Computed values

Within r2SCAN on HSE06 geometries, Si on the La site (Si_{La}) in hexagonal La2O3 (space group P-3m1) (charge 0, spin 1/2, about Cs symmetry, nucleus: La with 7 O at 2.39 to 2.85 Å, with the most spin, mean of 2 alike) (remark: hardly checked against measurements for such a metal; this charge is never the stable one; probably depends on the cell's size; the orbital term is left out, and may be large; the isotropic part lacks core polarization) is found to have an isotropic ¹³⁹La hyperfine coupling a of 38.3 MHz and an axial ¹³⁹La hyperfine coupling b (A∥ = a + 2b) of 10.0 MHz.